We ran r2SCAN+SOC on MgTl2SeSTe2 [P1] and found that its energy of formation is -0.48 eV/atom.

When HfZr3C2As2 [P3m1] is calculated with hybrid DFT (HSE06) (remark: doubtful: it includes the strain energy of another functional's geometry), the energy of formation is -1.15 eV/atom.